Simulation summary

Calculations on an isolated neutral Mn–Re atom pair (lowest state identified, spin-unrestricted SCF) with scalar-relativistic PBE0 (remark: unlike r2SCAN's) yield a difference between the numbers of majority- and minority-spin electrons at 0.45 Å of 4.
With scalar-relativistic r2SCAN, we obtain for an isolated neutral C–Zr atom pair (lowest state identified, spin-unrestricted SCF) a difference between the numbers of majority- and minority-spin electrons at 0.125 Å of 2, a difference between the numbers of majority- and minority-spin electrons at 0.15 Å of 2, a difference between the numbers of majority- and minority-spin electrons at 0.2 Å of 2, a difference between the numbers of majority- and minority-spin electrons at 0.25 Å of 2, a difference between the numbers of majority- and minority-spin electrons at 0.3 Å of 4 and a difference between the numbers of majority- and minority-spin electrons at 0.35 Å of 4.
Calculations on an isolated neutral Be–Hf atom pair (lowest state identified, spin-unrestricted SCF) with scalar-relativistic PBE0 (remark: unlike r2SCAN's) yield a difference between the numbers of majority- and minority-spin electrons at 2 Å of 4.
Calculations on an isolated neutral Cl–Co atom pair (lowest state identified, spin-unrestricted SCF) with scalar-relativistic LDA (remark: unlike r2SCAN's) yield a difference between the numbers of majority- and minority-spin electrons at 0.3 Å of 2.
With scalar-relativistic LDA, we obtain for an isolated neutral Sb–Ir atom pair (lowest state identified, spin-unrestricted SCF) (remark: unlike r2SCAN's) a difference between the numbers of majority- and minority-spin electrons at 0.6 Å of 2.
With scalar-relativistic r2SCAN, we obtain for an isolated neutral Tc–Os atom pair (lowest state identified, spin-unrestricted SCF) a difference between the numbers of majority- and minority-spin electrons at 0.4 Å of 3, a difference between the numbers of majority- and minority-spin electrons at 0.45 Å of 5, a difference between the numbers of majority- and minority-spin electrons at 0.5 Å of 5, a difference between the numbers of majority- and minority-spin electrons at 0.6 Å of 5, a difference between the numbers of majority- and minority-spin electrons at 0.7 Å of 5 and a difference between the numbers of majority- and minority-spin electrons at 0.9 Å of 3.
With scalar-relativistic LDA, we obtain for an isolated neutral Cl–Ag atom pair (lowest state identified, spin-unrestricted SCF) (remark: unlike r2SCAN's) a difference between the numbers of majority- and minority-spin electrons at 0.4 Å of 0.00.
With scalar-relativistic r2SCAN, we obtain for an isolated neutral Sn–Re atom pair (lowest state identified, spin-unrestricted SCF) a difference between the numbers of majority- and minority-spin electrons at 0.4 Å of 3, a difference between the numbers of majority- and minority-spin electrons at 0.5 Å of 3, a difference between the numbers of majority- and minority-spin electrons at 0.6 Å of 1, a difference between the numbers of majority- and minority-spin electrons at 0.7 Å of 1, a difference between the numbers of majority- and minority-spin electrons at 0.8 Å of 1 and a difference between the numbers of majority- and minority-spin electrons at 0.9 Å of 1.
Calculations on an isolated pair of neutral O and Zr atoms (lowest electronic state found, spin-unrestricted) with scalar-relativistic CCSD(T) (remark: unlike r2SCAN's) yield a difference between the numbers of majority- and minority-spin electrons at 0.8 Å of 2, a difference between the numbers of majority- and minority-spin electrons at 1.2 Å of 0.00, a difference between the numbers of majority- and minority-spin electrons at 1.3 Å of 0.00, a difference between the numbers of majority- and minority-spin electrons at 1.4 Å of 0.00 and a difference between the numbers of majority- and minority-spin electrons at 1.5 Å of 0.00.
With scalar-relativistic ωB97M-V, we obtain for an isolated neutral Kr–Mo atom pair (lowest state identified, spin-unrestricted SCF) (remark: unlike r2SCAN's) a difference between the numbers of majority- and minority-spin electrons at 1.3 Å of 0.00 and a difference between the numbers of majority- and minority-spin electrons at 2.2 Å of 4.
With scalar-relativistic PBE0, we obtain for an isolated pair of neutral Sc and Mo atoms (lowest electronic state found, spin-unrestricted) (remark: unlike r2SCAN's) a difference between the numbers of majority- and minority-spin electrons at 1.6 Å of 3.
With scalar-relativistic ωB97M-V, we obtain for an isolated neutral Se–Zr atom pair (lowest state identified, spin-unrestricted SCF) (remark: unlike r2SCAN's) a difference between the numbers of majority- and minority-spin electrons at 2.2 Å of 0.00.
With scalar-relativistic PBE0, we obtain for an isolated neutral Nb–Hf atom pair (lowest state identified, spin-unrestricted SCF) (remark: unlike r2SCAN's) a difference between the numbers of majority- and minority-spin electrons at 1.8 Å of 3.
With scalar-relativistic r2SCAN, we obtain for an isolated neutral Mn–Ga atom pair (lowest state identified, spin-unrestricted SCF) a difference between the numbers of majority- and minority-spin electrons at 0.6 Å of 0.00, a difference between the numbers of majority- and minority-spin electrons at 0.7 Å of 0.00, a difference between the numbers of majority- and minority-spin electrons at 0.8 Å of 0.00, a difference between the numbers of majority- and minority-spin electrons at 0.9 Å of 0.00, a difference between the numbers of majority- and minority-spin electrons at 1 Å of 0.00 and a difference between the numbers of majority- and minority-spin electrons at 1.1 Å of 2.
With scalar-relativistic r2SCAN, we obtain for an isolated pair of neutral S and K atoms (lowest electronic state found, spin-unrestricted) a difference between the numbers of majority- and minority-spin electrons at 1 Å of 1, a difference between the numbers of majority- and minority-spin electrons at 1.1 Å of 1, a difference between the numbers of majority- and minority-spin electrons at 1.2 Å of 1, a difference between the numbers of majority- and minority-spin electrons at 1.3 Å of 1, a difference between the numbers of majority- and minority-spin electrons at 1.4 Å of 1 and a difference between the numbers of majority- and minority-spin electrons at 1.5 Å of 1.
Calculations on an isolated neutral K–Y atom pair (lowest state identified, spin-unrestricted SCF) with scalar-relativistic r2SCAN yield a difference between the numbers of majority- and minority-spin electrons at 0.25 Å of 2, a difference between the numbers of majority- and minority-spin electrons at 0.3 Å of 2, a difference between the numbers of majority- and minority-spin electrons at 0.35 Å of 2, a difference between the numbers of majority- and minority-spin electrons at 0.4 Å of 0.00, a difference between the numbers of majority- and minority-spin electrons at 0.45 Å of 0.00 and a difference between the numbers of majority- and minority-spin electrons at 0.5 Å of 0.00.
With scalar-relativistic r2SCAN, we obtain for an isolated neutral He–Ar atom pair (lowest state identified, spin-unrestricted SCF) a difference between the numbers of majority- and minority-spin electrons at 0.4 Å of 0.00, a difference between the numbers of majority- and minority-spin electrons at 0.45 Å of 0.00, a difference between the numbers of majority- and minority-spin electrons at 0.5 Å of 0.00, a difference between the numbers of majority- and minority-spin electrons at 0.6 Å of 0.00, a difference between the numbers of majority- and minority-spin electrons at 0.7 Å of 0.00 and a difference between the numbers of majority- and minority-spin electrons at 0.9 Å of 0.00.
With scalar-relativistic MP2, we obtain for an isolated pair of neutral Ti and Se atoms (lowest electronic state found, spin-unrestricted) (remark: unlike r2SCAN's) a difference between the numbers of majority- and minority-spin electrons at 1.4 Å of 0.00, a difference between the numbers of majority- and minority-spin electrons at 1.5 Å of 0.00, a difference between the numbers of majority- and minority-spin electrons at 1.6 Å of 0.00 and a difference between the numbers of majority- and minority-spin electrons at 1.8 Å of 0.00.
With scalar-relativistic MP2, we obtain for an isolated neutral B–W atom pair (lowest state identified, spin-unrestricted SCF) (remark: unlike r2SCAN's) a difference between the numbers of majority- and minority-spin electrons at 0.8 Å of 1, a difference between the numbers of majority- and minority-spin electrons at 1.6 Å of 1 and a difference between the numbers of majority- and minority-spin electrons at 1.8 Å of 1.
Calculations on an isolated pair of neutral Mg and P atoms (lowest electronic state found, spin-unrestricted) with scalar-relativistic r2SCAN yield a difference between the numbers of majority- and minority-spin electrons at 1.1 Å of 1, a difference between the numbers of majority- and minority-spin electrons at 1.2 Å of 1, a difference between the numbers of majority- and minority-spin electrons at 1.3 Å of 1, a difference between the numbers of majority- and minority-spin electrons at 1.4 Å of 1, a difference between the numbers of majority- and minority-spin electrons at 1.5 Å of 1 and a difference between the numbers of majority- and minority-spin electrons at 1.6 Å of 1.
Calculations on an isolated pair of neutral Rb and In atoms (lowest electronic state found, spin-unrestricted) with scalar-relativistic ωB97M-V (remark: unlike r2SCAN's) yield a difference between the numbers of majority- and minority-spin electrons at 0.5 Å of 2.
With scalar-relativistic r2SCAN, we obtain for an isolated pair of neutral O and Ne atoms (lowest electronic state found, spin-unrestricted) a difference between the numbers of majority- and minority-spin electrons at 2.2 Å of 2, a difference between the numbers of majority- and minority-spin electrons at 2.4 Å of 2 and a difference between the numbers of majority- and minority-spin electrons at 2.6 Å of 2.
Calculations on an isolated neutral Zn–Tc atom pair (lowest state identified, spin-unrestricted SCF) with scalar-relativistic r2SCAN yield a difference between the numbers of majority- and minority-spin electrons at 1.3 Å of 1, a difference between the numbers of majority- and minority-spin electrons at 1.4 Å of 1, a difference between the numbers of majority- and minority-spin electrons at 1.5 Å of 3, a difference between the numbers of majority- and minority-spin electrons at 1.6 Å of 3, a difference between the numbers of majority- and minority-spin electrons at 1.8 Å of 3 and a difference between the numbers of majority- and minority-spin electrons at 2 Å of 3.
With scalar-relativistic r2SCAN, we obtain for an isolated neutral Ne–Tl atom pair (lowest state identified, spin-unrestricted SCF) a difference between the numbers of majority- and minority-spin electrons at 0.6 Å of 1, a difference between the numbers of majority- and minority-spin electrons at 0.7 Å of 1, a difference between the numbers of majority- and minority-spin electrons at 0.8 Å of 1, a difference between the numbers of majority- and minority-spin electrons at 0.9 Å of 3, a difference between the numbers of majority- and minority-spin electrons at 1 Å of 3 and a difference between the numbers of majority- and minority-spin electrons at 1.1 Å of 3.